compound; symmetry; case; theory; remark; result
antiperovskite Co4N; -; Ir substitutional on Co (IrCo) (12-fold site), 1/32 substitution; OFR2; -; "density of states within about 0.4 eV of the Fermi level 1.048 states/eV per atom; spin polarisation near the Fermi level -72.29 %; net spin moment of the cell 50.42 μB; largest spin moment on one atom 2.021 μB"
Ag2Cu2O3; Fddd; As substitutional on O (AsO) (next to 4 Cu), 1/12 substitution; BEEF-vdW; -; "density of states within about 0.4 eV of the Fermi level 0.306 states/eV per atom; net spin moment of the cell 0.003 μB; largest spin moment on one atom 0.000 μB"
ZrTi5C6; P-3m1; neutral Ti monovacancy (VTi) (site 3 of 3), cell size N_atoms = 48; r²SCAN; doubtful: the cell's symmetry or starting geometry may have kept it from a lower structure; density of states within about 0.4 eV of the Fermi level 0.226 states/eV per atom
Sc2ZrN3; P-3m1; -; r²SCAN; -; density of states within about 0.4 eV of the Fermi level 0.171 states/eV per atom
Ca3Mg2Ag; C2/m; neutral Mg-on-Ca antisite (next to 3 Ag, 6 Ca and 5 Mg), 36-atom cell; HSE06; -; density of states within about 0.4 eV of the Fermi level 0.620 states/eV per atom
LaYBi2; R-3m; neutral antisite Y on the La sublattice (YLa), cell size N_atoms = 28; HSE06; -; density of states within about 0.4 eV of the Fermi level 0.105 states/eV per atom
HfTaNi6; P-6m2; neutral Ni monovacancy (VNi) (site 2 of 2), cell size N_atoms = 24; r2SCAN-L; -; density of states within about 0.4 eV of the Fermi level 0.506 states/eV per atom
Ti6Ga2As; P-62m; -; optB88-vdW; -; density of states within about 0.4 eV of the Fermi level 0.925 states/eV per atom